First-principles data

Compound & System & Functional & Remark & Result \\
\hline
amorphous HfO2 with 6.7 OH per nm² & reaction MoO2Cl2 → MoO2Cl* + Cl* at a full inhibitor layer of butylphosphonic acid (bound by BuPO3H2 + OH* → PC4H10O3* + H2O; 3.3 per nm²), 1.19 nm² cell, gas at 10 Pa & transition-state theory on rev-vdW-DF2//r²SCAN+rVV10 & not checked against measurements; an unconfirmed saddle; one patch of a glass that a learned potential made; the product can fall back, so it assumes a further step that takes 1 s; with estimated vibrations & log10 of the net rate per site in s⁻¹, ignoring competing reactions (250 °C) -9.4; log10 of the net rate per site in s⁻¹, ignoring competing reactions (400 °C) -10.4; log10 of the net rate per site in s⁻¹, ignoring competing reactions (550 °C) -11.0 \\
β-Si$_3$N$_4$(0001) surface with OH and NH densities of 6.0 and 6.0 nm⁻², respectively & reaction O-H* + MoOF4 → O-MoOF3* + HF, 1.50 nm² periodic slab, gas held at 10 Pa & transition-state theory on rev-vdW-DF2//r²SCAN+rVV10 & this method missed its lab check on sticking probabilities; from a constrained structure, not a true saddle; includes a surface proton's move; the slab has a lower form; with estimated vibrations & log10 of the net rate per site in s⁻¹, ignoring competing reactions (150 °C) -2.8; log10 of the net rate per site in s⁻¹, ignoring competing reactions (250 °C) -2.3; log10 of the net rate per site in s⁻¹, ignoring competing reactions (350 °C) -1.9; log10 of the net rate per site in s⁻¹, ignoring competing reactions (450 °C) -1.5 \\
α-cristobalite SiO$_2$(101) surface with 4.9 NH$_2$ groups per nm² & reaction N-H* + SiMe3(NMe2) → N-SiMe3* + HNMe2 (SiMe3(NMe2) = (dimethylamino)trimethylsilane), 1.63 nm² periodic slab, gas held at 10 Pa & transition-state theory on HSE06-D3(BJ)//r²SCAN+rVV10 & r2SCAN+rVV10 missed its lab check on sticking probabilities; the slab has a lower form; the surface is metastable, as it has a lower form & log10 of the net rate per site in s⁻¹, ignoring competing reactions (150 °C) -10.9; log10 of the net rate per site in s⁻¹, ignoring competing reactions (250 °C) -9.3; log10 of the net rate per site in s⁻¹, ignoring competing reactions (350 °C) -8.2; log10 of the net rate per site in s⁻¹, ignoring competing reactions (450 °C) -7.4 \\
bare Ru(0001) & reaction Ru(EtCp)(dmpd) → C14H19Ru* + H* (by C-H scission; Ru(EtCp)(dmpd) = (2,4-dimethylpentadienyl)(ethylcyclopentadienyl)ruthenium) at a full inhibitor layer of butylphosphonic acid (bound by BuPO3H2 → PC4H10O3* + ½ H2; 5.7 per nm²), less one molecule per cell,, 1.57 nm² cell, gas at 10 Pa & transition-state theory on rev-vdW-DF2//r²SCAN+rVV10 & not checked against measurements; a higher saddle may lie on the way; a product has no bond to the surface, and might desorb; an unconfirmed saddle; the reference layer relaxed to a lower form; with estimated vibrations & log10 of the net rate per site in s⁻¹, ignoring competing reactions (150 °C) -33.1; log10 of the net rate per site in s⁻¹, ignoring competing reactions (250 °C) -27.0; log10 of the net rate per site in s⁻¹, ignoring competing reactions (350 °C) -22.8 \\
amorphous Al2O3 with 7.2 OH per nm² & reaction O-H* + BuCHCH2 → O-(BuCHCH2·H)* (BuCHCH2 = 1-hexene), 1.11 nm² cell, gas at 10 Pa & transition-state theory on rev-vdW-DF2//r²SCAN+rVV10 & this method missed its lab check on sticking probabilities; one patch of a glass that a learned potential made; the product can fall back, so it assumes a further step that takes 1 s; the slab has a lower form & log10 of the net rate per site in s⁻¹, ignoring competing reactions (150 °C) -10.8; log10 of the net rate per site in s⁻¹, ignoring competing reactions (250 °C) -9.2; log10 of the net rate per site in s⁻¹, ignoring competing reactions (350 °C) -9.3; log10 of the net rate per site in s⁻¹, ignoring competing reactions (450 °C) -10.1 \\